First-principles data

With r2SCAN+rVV10 shifted to the HSE06 gap, we obtain for Br6CdIr [C2/m] a calculated excess of the optical onset over the energy gap of 0.00 eV, a direct optical absorption onset E_onset at 10 μm⁻¹ of 1.27 eV, a direct optical absorption coefficient α at λ = 589 nm of 17 per μm and a theoretical maximum power conversion efficiency of a 0.5 μm thick solar cell from direct absorption of 32.5 %.
With r2SCAN shifted to the HSE06 gap, we obtain for CaIrO4 [Pc] a calculated excess of the optical onset over the energy gap of 0.07 eV, a direct optical absorption onset E_onset at 10 μm⁻¹ of 1.14 eV and a theoretical maximum power conversion efficiency of a 0.5 μm thick solar cell from direct absorption of 29.7 %.
With r2SCAN shifted to the HSE06 gap + spin-orbit coupling, we obtain for BiNi2SbSc2 [Pm] a calculated excess of the optical onset over the energy gap of 0.78 eV, a direct optical absorption onset E_onset at 10 μm⁻¹ of 1.25 eV, a direct optical absorption coefficient α at λ = 589 nm of 45 per μm and a theoretical maximum power conversion efficiency of a 0.5 μm thick solar cell from direct absorption of 2.3 %.
With r2SCAN+rVV10 shifted to the HSE06 gap, we obtain for P11Rb3 [Pbcn] a calculated excess of the optical onset over the energy gap of 0.15 eV, a direct optical absorption onset E_onset at 10 μm⁻¹ of 2.96 eV, a direct optical absorption coefficient α at λ = 589 nm of 0.00 per μm and a theoretical maximum power conversion efficiency of a 0.5 μm thick solar cell from direct absorption of 7.8 %.
Calculations on Cs3Re2OCl10 [I4/mmm] with r2SCAN+rVV10 shifted to the HSE06 gap yield a calculated excess of the optical onset over the energy gap of 0.43 eV, a direct optical absorption onset E_onset at 10 μm⁻¹ of 1.78 eV, a direct optical absorption coefficient α at λ = 589 nm of 0.13 per μm and a theoretical maximum power conversion efficiency of a 0.5 μm thick solar cell from direct absorption of 8.8 %.
With r2SCAN shifted to the HSE06 gap, we obtain for AgSTl [Pnma] a calculated excess of the optical onset over the energy gap of 0.25 eV, a direct optical absorption onset E_onset at 10 μm⁻¹ of 2.35 eV, a direct optical absorption coefficient α at λ = 589 nm of 7.6 per μm and a theoretical maximum power conversion efficiency of a 0.5 μm thick solar cell from direct absorption of 26.3 %.
Calculations on AsCuNa2S4 [I-4] with r2SCAN shifted to the HSE06 gap yield a calculated excess of the optical onset over the energy gap of 0.05 eV, a direct optical absorption onset E_onset at 10 μm⁻¹ of 2.55 eV, a direct optical absorption coefficient α at λ = 589 nm of 0.00 per μm and a theoretical maximum power conversion efficiency of a 0.5 μm thick solar cell from direct absorption of 13.7 %.
Calculations on As3PSi2Zn2 [C2] with r2SCAN shifted to the HSE06 gap yield a calculated excess of the optical onset over the energy gap of 0.75 eV, a direct optical absorption onset E_onset at 10 μm⁻¹ of 2.90 eV, a direct optical absorption coefficient α at λ = 589 nm of 0.023 per μm and a theoretical maximum power conversion efficiency of a 0.5 μm thick solar cell from direct absorption of 8.7 %.
Calculations on Co2Fe3O24P6W [R3] with r2SCAN+U shifted to the HSE06 gap yield a calculated excess of the optical onset over the energy gap of 0.21 eV, a direct optical absorption onset E_onset at 10 μm⁻¹ of 3.33 eV, a direct optical absorption coefficient α at λ = 589 nm of 0.70 per μm and a theoretical maximum power conversion efficiency of a 0.5 μm thick solar cell from direct absorption of 9.3 %.
With r2SCAN shifted to the HSE06 gap, we obtain for LaO2PuTe [I4mm] a calculated excess of the optical onset over the energy gap of 0.07 eV, a direct optical absorption onset E_onset at 10 μm⁻¹ of 2.56 eV, a direct optical absorption coefficient α at λ = 589 nm of 0.00 per μm and a theoretical maximum power conversion efficiency of a 0.5 μm thick solar cell from direct absorption of 14.1 %.
With r2SCAN+rVV10 shifted to the HSE06 gap, we obtain for Ba2Ca2BiSbSe [I4mm] a calculated excess of the optical onset over the energy gap of 0.07 eV, a direct optical absorption onset E_onset at 10 μm⁻¹ of 1.85 eV, a direct optical absorption coefficient α at λ = 589 nm of 21 per μm and a theoretical maximum power conversion efficiency of a 0.5 μm thick solar cell from direct absorption of 28.4 %.
Calculations on AgIO4 [I41/a] with r2SCAN shifted to the HSE06 gap yield a calculated excess of the optical onset over the energy gap of 0.47 eV, a direct optical absorption onset E_onset at 10 μm⁻¹ of 3.00 eV, a direct optical absorption coefficient α at λ = 589 nm of 0.67 per μm and a theoretical maximum power conversion efficiency of a 0.5 μm thick solar cell from direct absorption of 15.0 %.
Calculations on FHg2O3P [Ibam] with r2SCAN shifted to the HSE06 gap yield a calculated excess of the optical onset over the energy gap of 0.95 eV, a direct optical absorption onset E_onset at 10 μm⁻¹ of 4.08 eV, a direct optical absorption coefficient α at λ = 589 nm of 0.00 per μm and a theoretical maximum power conversion efficiency of a 0.5 μm thick solar cell from direct absorption of 2.7 %.
Calculations on In2GaCrCl6 [R-3] with r2SCAN+U+rVV10 shifted to the HSE06 gap yield a calculated excess of the optical onset over the energy gap of 0.31 eV, a direct optical absorption onset E_onset at 10 μm⁻¹ of 3.04 eV, a direct optical absorption coefficient α at λ = 589 nm of 0.00 per μm and a theoretical maximum power conversion efficiency of a 0.5 μm thick solar cell from direct absorption of 7.0 %.
Calculations on NbO2I [Pnma] with r2SCAN+rVV10 shifted to the HSE06 gap yield a calculated excess of the optical onset over the energy gap of 0.24 eV, a direct optical absorption onset E_onset at 10 μm⁻¹ of 2.70 eV, a direct optical absorption coefficient α at λ = 589 nm of 6.3 per μm and a theoretical maximum power conversion efficiency of a 0.5 μm thick solar cell from direct absorption of 20.7 %.
Calculations on Br2Te2U [C2/m] with r2SCAN+rVV10 shifted to the HSE06 gap yield a calculated excess of the optical onset over the energy gap of 0.16 eV, a direct optical absorption onset E_onset at 10 μm⁻¹ of 1.32 eV, a direct optical absorption coefficient α at λ = 589 nm of 17 per μm and a theoretical maximum power conversion efficiency of a 0.5 μm thick solar cell from direct absorption of 25.2 %.